Computed values

- orthorhombic hafnia (Pca21), pair made of an O vacancy defect and Si substituting for Hf (Vac(O)–Si(Hf)), charge -3, spin 1/2, on the O site with 3 Hf at a mean 2.10 Å, about C1 symmetry, nucleus: Hf with 7 O at 2.06 to 2.26 Å, 5.48 Å from the atom with the most spin: PBEsol on HSE06 geometries (remark: hardly checked against measurements for such a metal; the electron may be partly the host's own; the orbital term is left out, and may be large; the isotropic part lacks core polarization) ¹⁷⁷Hf Fermi contact hyperfine interaction 24.0 MHz, ¹⁷⁷Hf anisotropic hyperfine parameter b (A∥ = a + 2b) 0.72 MHz